Calculated properties

| compound | symmetry | case | functional | remark | result |
|---|---|---|---|---|---|
| an O vacancy near the interface of Al2O3 on Si(001) | - | 5.3 Å into the amorphous Al2O3 from interface 2, the lower (001) face of Si against Al2O3, at a site bonded to 3 Al | HSE06 | one site in one model; a metastable level; this method missed its lab check; includes rebonding | ΔQ between the relaxed geometries of charge states +1 and 0 9.9 amu^½ Å |
| Au | Fm-3m | In migration by the vacancy mechanism, path: the lowest for long-range travel, on Au's site, paired with a vacancy of Au | r²SCAN | - | activation energy for migration 0.49 eV |
| Ge(111), with one H on each top Ge atom | - | etch step (*Ge)SiHCl2 + H(g) → *Ge• + SiH2Cl2(g) (H• breaking the last Si-Ge back bond, from the Si side), 1.25 nm² cell | HSE06-D3(BJ)//r²SCAN+rVV10 with a ωB97M-V cluster correction | not checked against measurements | binding energy of the reactant on the surface before reaction (negative if bound) 0.05 eV |
| β-Si3N4 | P63/m | Se on N's site, 2c (on the threefold axis) N site, charge -1, no free-carrier scattering, 1e20 defects/cm³ | r²SCAN + T-matrix and Boltzmann transport | this method missed its lab check on dopants that give free carriers; the defect's scattering is probably a little low; may not be converged in the phonon mesh; this method makes the pure crystal's conductivity far too high | phonon thermal conductivity normal to the c-axis at room temperature 58.4 W/m-K; κ_L ∥ c at room temperature 105 W/m-K |
| rhombohedral LaAlO3 | - | Ti dopant on an Al site (Ti_Al), μ_tot(q = +1) = 0 μB, μ_tot(q = 0) = 1 μB | DD-r²SCAN | from an extrapolated curve; such barriers missed their lab check, and real ones can be far lower | E_b,n (classical, CC diagram, q = +1 before capture) 0.14 eV |
| AlSb | F-43m | H on Sb's site, charge -2, H relaxed off the site, like an interstitial beside a vacancy | r²SCAN + T-matrix | not checked against measurements; the defect's scattering is probably a little low; a charged defect's resonance can depend on the cell's size; rough, as an atom is too loosely held to be harmonic | lowest resonance frequency in phonon scattering from the phase shifts, including broad resonances 0.89 THz |
| non-crystalline In–Ga–Zn oxide with [In]:[Ga]:[Zn] = 4:2:3 | - | Ga atom (bonded to 4 O; 3.57 Å from the defect) at interstitial H (charge -1; as a hydroxyl; nearest metals Zn at 2.4 Å, In at 2.7 Å, In at 2.8 Å, In at 2.8 Å and Ga at 3.4 Å) | HSE06 on r²SCAN geometries | such values missed their lab check; a learned potential made the glass; it may ionize in a larger cell; metals trap two of the electrons, and in HSE06 such forms are almost never as stable as charge +1; includes a lasting rearrangement of the glass | ⁷¹Ga quadrupole coupling constant (C_Q) 10.7 MHz |
| alpha-Al2O3 | - | Y–O complex (Y_Al–O_i), charge +1, spin 1/2, about C1 symmetry, nucleus: Al with 6 O at 1.79 to 2.09 Å, 2.71 Å from the atom with the most spin | HSE06 | the isotropic part lacks core polarization | smallest-magnitude principal value of the ²⁷Al hyperfine tensor -0.45 MHz; principal ²⁷Al hyperfine coupling of second-largest magnitude -0.70 MHz; principal ²⁷Al hyperfine coupling of largest magnitude 3.49 MHz |
| O interstitial near the Si(001) interface with HfO2 | - | 8.0 Å into the Si from interface 2, the lower (001) face of Si against HfO2, bonded to 2 Si at charge 0, Fermi level at the VBM of Si, against O2 molecules | r²SCAN | one site in one model; not converged with the cell's size; not checked against measurements | defect formation energy in charge state 0 -2.93 eV |
| non-crystalline In–Ga–Zn oxide with [In]:[Ga]:[Zn] = 4:1:1 | - | In atom (neighbours O at 2.13, 2.14, 2.14, 2.23 and 2.27 Å; nearest metal Ga at 3.02 Å; 2.33 Å from the defect) at an O vacancy (charge +2; the missing O was bonded to 2 In and 1 Ga; nearest metals In at 2.3 Å, Ga at 2.6 Å, In at 2.8 Å, Zn at 3.0 Å and In at 3.8 Å) | LAK ΔSCF on r²SCAN geometries | not checked against measurements; a learned potential made the glass; without the cell's charged background, about 0.2 eV higher per unit of positive charge | core-electron binding energy shift ΔCEBE of In 3d from the In mean in the defect-free film 0.90 eV |
| conversion of Ta(CH3O)3(NH)* + H* to Ta(CH3O)2(NH)* + CH3OH* on the N termination of ε-TaN(10-11) | - | - | harmonic transition-state theory on optB88-vdW//rev-vdW-DF2 | the same calculation in rev-vdW-DF2 missed its lab check on barriers; a lower path, on which other bonds change too, may exist; only an estimate, as no saddle converged | log10 of the forward rate constant in site⁻¹ s⁻¹ at 200 °C and unit coverages -10.2; log10 of the forward rate constant in site⁻¹ s⁻¹ at 300 °C and unit coverages -5.8; log10 of the forward rate constant in site⁻¹ s⁻¹ at 400 °C and unit coverages -2.7; log₁₀(k_−1/s⁻¹), reverse step, per site with θ = 1 for each reacting adsorbate, T = 300 °C 1.7 |
| first transition state for Ga–N bond cleavage in Ga(NH2)2(NH3)-NHGa(NH2)2(NH3) (GaN cluster model) by HF in water | - | 3 further explicit waters, etchant at 1 mol/L, a path on which the metal first binds the new group; at this point: Ga-F forms | B3LYP-D4/C-PCM | - | gallium–nitrogen separation along the bond to the leaving group 2.041 angstrom; absolute value of the imaginary frequency 105 1/cm; length of the forming Ga–F bond 2.488 angstrom; forming bond–leaving group bond angle 87 degrees |
| wurtzite GaN | P63mc | B on Ga's site next to Sc on Ga's site, in its lowest form at each charge | r²SCAN | not checked against measurements | lowest eigenvalue of the elastic dipole tensor in charge state +1, with the Fermi level at the VBM (positive for lattice expansion) -6.9 eV; P_2 (principal elastic dipole components ordered P_1 ≤ P_2 ≤ P_3, positive = expansive), q = +1, E_F = E_VBM -3.2 eV; maximum principal elastic dipole, charge +1, E_F − E_VBM = 0 (positive for expansion) 7.8 eV |
| rutile TiO2 | No. 136 | Pd dopant on a Ti site (Pd_Ti), μ_tot(q = 0) = 0 μB, μ_tot(q = -1) = 1 μB | HSE06 | depends on the cell's size; from an extrapolated curve; such barriers missed their lab check, and real ones can be far lower | E_b,n (classical, CC diagram, q = 0 before capture) 0.11 eV |
| rutile SnO2 | P42/mnm | Sb on Sn's site next to a vacancy of O, in its lowest form at each charge | HSE06 | not checked against measurements | ΔE_f (q = +1, E_F = E_VBM) at a hydrostatic volume change ΔV/V_0 = -1.5% 11 meV; ΔE_f (q = +1, E_F = E_VBM) at a hydrostatic volume change ΔV/V_0 = +1.5% -35 meV; change in defect formation energy at -2% biaxial strain in the (001) plane for charge state +1, with the Fermi level at the VBM 21 meV; change in defect formation energy at +2% biaxial strain in the (001) plane for charge state +1, with the Fermi level at the VBM -150 meV; ΔE_f (q = +1, E_F = E_VBM) at -1% strain under uniaxial stress along [100] 5 meV; ΔE_f (q = +1, E_F = E_VBM) at +1% strain under uniaxial stress along [100] -14 meV |
| diamond cubic Si | Fd-3m | As on Si's site next to Te on Si's site, in its lowest form at each charge | HSE06 | the pair may not be bound | (+2/+1) charge transition level above the VBM at -1.5% hydrostatic volume change 0.032 eV; (+2/+1) charge transition level above the VBM at +1.5% hydrostatic volume change 0.074 eV; (+2/+1) charge transition level above the VBM at +1% strain under uniaxial stress along [110], most favorable defect orientation 0.026 eV |
| hydroxylated monoclinic HfO2(001), with 7.6 bridging OH per nm², after adding 7.6 HF per nm² | - | one impact of a neutral 50 eV Ar atom, incident along the normal, aimed at a point 0.1 Å from the highest Hf atom, on a line that passes 0.70 Å from F at the top and 1.99 Å from H at the top, slab at 0 K | r²SCAN molecular dynamics | the total energy wasn't well conserved; one trajectory, not a mean | highest recoil energy among the slab's oxygen atoms 4.64 eV; highest recoil energy among the slab's hafnium atoms 5.29 eV; highest recoil energy among the slab's hydrogen atoms 0.80 eV; highest recoil energy among the slab's fluorine atoms 21.16 eV |
| SiC | No. 216 | B_Si substitutional defect at a 90° Shockley partial with C core, Burgers vector 1/6⟨112⟩, line along ⟨110⟩, glide plane (111), core structure: glide set, with the double-period reconstruction, one defect per 12.3 Å of line | r²SCAN | - | nearest-neighbor distance of B at the dislocation core, charge state 0 1.59 angstrom; net atomic charge of B at the dislocation core from Löwdin population analysis, charge state 0 0.21 e; Hirshfeld μ(B), core site, charge state 0 0.03 μ_B; distance r from the core center, most stable site, charge state 0 2.4 angstrom; excess Voronoi cell volume in the defect-free core at its preferred segregation site (charge state 0) -0.6 % |
| In2O3 in the amorphous phase | - | In atom (neighbours O at 2.13, 2.18, 2.22, 2.40 and 2.44 Å; H at 1.81 Å; nearest metal In at 3.05 Å; 1.81 Å from the defect) at interstitial H (charge -1; as H on metal; nearest metals In at 1.8 Å, In at 2.0 Å, In at 2.9 Å, In at 3.1 Å and In at 3.1 Å) | r²SCAN | such values missed their lab check, which had only other elements; a learned potential made the glass; usually not the lowest form at this charge; includes a lasting rearrangement of the glass | C_Q(¹¹⁵In) -324 MHz; asymmetry η_Q of the quadrupole coupling tensor 0.85 |
| rhombohedral BaTiO3 | R3m | vanadium (V, which isn't a vacancy) on Ti's site | HSE06 | - | nearest-neighbor V-O distance (charge state +1) 1.71 angstrom; displacement of V from the lattice site in charge state +1 0.04 angstrom; nearest-neighbor V-O distance (charge state 0) 1.73 angstrom; displacement of V from the lattice site in charge state 0 0.03 angstrom; nearest-neighbor V-O distance (charge state -1) 1.95 angstrom; displacement of V from the lattice site in charge state -1 0.10 angstrom |
| fluorinated wurtzite ZnO(10-10), with 11.9 F per nm² | - | O atom (in C5H7O2; bonded to C, and to Zn of the surface; accepting an H bond from O) of reacted acetylacetone (enol) (split into C5H7O2 (on Zn) and H (on O)), coverage 0.75 per nm² | PBEsol ΔSCF on r²SCAN+rVV10 geometries | not checked against measurements; the surface is metastable, as it has a lower form; other products may be lower | ΔBE(O 1s) relative to gas-phase acacH (O bonded to C) 0.61 eV |
| clean Cu(111) | - | C atom (in C6H18N3Sn; bonded to 3 H and N; one of 6 alike) of reacted Sn(NMe2)4 (split into C6H18N3Sn (on Cu) and C2H6N (on Cu)), at a coverage of 0.67/nm² | PBEsol ΔSCF on r²SCAN+rVV10 geometries | its lab check passed, but had no case like this; other products may be lower | C 1s core-level binding energy relative to E_F (calibrated against one experimental peak) 284.90 eV |
| CH3F adsorbed on Hf/N-terminated HfN(100) | - | - | optB88-vdW//rev-vdW-DF2 | the same calculation in rev-vdW-DF2 missed its lab check | E_ad (negative = bound) -0.54 eV; formation energy E_f with respect to gaseous CH4, HF and H2 0.53 eV |
| gas-phase reaction Cr(CO)5(PF3) → Cr(CO)5 + PF3 | - | - | a collision-limit estimate on CCSD(T)//PBE0-D3(BJ) | not checked against measurements | log10 of the upper limit to the high-pressure-limit rate constant (s⁻¹) at 200 °C -0.6; log10 of the upper limit to the high-pressure-limit rate constant (s⁻¹) at 300 °C 2.8; log10 of the upper limit to the high-pressure-limit rate constant (s⁻¹) at 400 °C 5.2 |
| the gas-phase protolysis MoH2(EtCp)2 + N2H4 → MoH2(NH2NH)(EtCp) + EtCpH | - | EtCpH: 1-ethylcyclopentadiene | ωB97M-V//ωB97X-D3(BJ) | - | Eckart tunneling correction factor for the highest transition state at 100 °C 2.4; Eckart tunneling correction factor for the highest transition state at 200 °C 1.7; Eckart tunneling correction factor for the highest transition state at 300 °C 1.4; Eckart tunneling correction factor for the highest transition state at 400 °C 1.3 |
| incoming N atom adsorbed on Ru(0001) with 5.9 Cl per nm² already on the surface | - | 1.02 nm² surface supercell | optB88-vdW//rev-vdW-DF2 | the same calculation in rev-vdW-DF2 missed its lab check on clean surfaces | formation energy (reference species: NH3(g), H2(g)) 0.13 eV; E_ads − E_ads(clean surface), positive if weaker 0.51 eV |
| initially bare rutile GeO2(110), after replacing 5.6 O per nm² by S | - | surface unit cell of 1.07 nm² | HSE06//r²SCAN+rVV10 | a rebuilt layer, which a real surface needn't reach; sensitive to the slab's thickness | surface-modification-induced change in vacuum level relative to the electrostatic potential at the slab center -0.20 eV |
| pristine RuO2(110) surface | - | etch step CH3F(g) → CH3 (on 1 Ru) + F (on 1 Ru) (CH3F breaking its C-F bond), surface unit cell of 1.18 nm² | r²SCAN+rVV10 | r2SCAN+rVV10's magnetism here may be an artefact | transition-state Bader charge of the reacting C atom 0.00 e; transition-state Bader charge of the reacting F atom -0.58 e |
| Ag migration in bulk fcc Ir | - | - | RPBE | the same calculation in r2SCAN missed its lab check | E_m of the substitutional Ag–Ir vacancy pair 2.42 eV |
| W | No. 229 | substitutional K (K_W) | r²SCAN | not checked against measurements | E_sol(K) vs. bulk K 7.89 eV |
| gas-phase ligand-exchange reaction MoH2Cl3 + SiH4 → MoH3Cl2 + SiH3Cl | - | - | PBE0-D3(BJ)//ωB97X-D3(BJ) | not checked against measurements | ΔH_rxn at 298 K 16.6 kJ/mol |
| reaction H2O* + I* → HI* + OH* on Al/Cu-terminated θ-CuAl2(101) | - | - | RPBE//rev-vdW-DF2 | - | activation barrier with respect to the separately adsorbed reactants 0.85 eV |